First-principles data

1. monoclinic MnPdO4 (P21/c), point defect Pt_Pd, 1 in 6: LDA net spin magnetic moment per cell 0.009 μB, largest local magnetic moment (spin contribution) 2.267 μB
2. orthorhombic PbN3Br (Pnma), point defect C_N (site 3 of 3), 1 in 24: r2SCAN net spin magnetic moment per cell 1 μB, largest local magnetic moment (spin contribution) 0.273 μB
3. Si2SSe3 (Cm), I substituting for Se (site 1 of 3), 1 in 24: r2SCAN+D4 net spin magnetic moment per cell 1 μB, largest local magnetic moment (spin contribution) 0.141 μB
4. Mo2SSe2Te (P-6m2), neutral Mo-on-Se antisite (site 1 of 2), 36-atom cell: r2SCAN+rVV10 (remark: doubtful: the moment doesn't fit the electron count, so bands are partly filled on this k-mesh) net spin magnetic moment per cell 1.375 μB, largest local magnetic moment (spin contribution) 1.039 μB
5. Fr2AsCl5 (I4mm), neutral Cl vacancy (site 1 of 2), 32-atom cell: PBEsol net spin magnetic moment per cell 1 μB, largest local magnetic moment (spin contribution) 0.454 μB
6. rhombohedral Mg5Ni3O8 (R-3m), point defect V_Mg^{×} (site 1 of 3), 32-atom cell: TASK net spin magnetic moment per cell 12 μB, largest local magnetic moment (spin contribution) 1.804 μB
7. trigonal InAl2As3 (P3m1), point defect Ge_As (site 2 of 6), 1 in 24: r2SCAN+rVV10 (remark: doubtful: the moment doesn't fit the electron count, so bands are partly filled on this k-mesh) net spin magnetic moment per cell 0.554 μB, largest local magnetic moment (spin contribution) 0.052 μB
8. BaCaCoN2 (C2/m), S substituting for N (5-fold site), 12.5% S: HSE06 net spin magnetic moment per cell 7 μB, largest local magnetic moment (spin contribution) 1.836 μB
9. monoclinic MgCrP2O7 (C2), point defect V_O^{×} (site 4 of 4), 33-atom cell: TASK net spin magnetic moment per cell 12 μB, largest local magnetic moment (spin contribution) 3.890 μB
10. Cu2CdSiS4 (Pmn21), V substituting for Si, 1 in 4: optB88-vdW net spin magnetic moment per cell 1 μB, largest local magnetic moment (spin contribution) 1.039 μB
11. L12-ordered Fe3Pt, point defect Bi_Pt, 1 in 8: r2SCAN (remark: doubtful) net spin magnetic moment per cell 73.26 μB
12. orthorhombic K4Cu2SbBi (Amm2), point defect Se_Sb, 1 in 4: PBEsol (remark: doubtful) net spin magnetic moment per cell 0.230 μB, largest local magnetic moment (spin contribution) 0.010 μB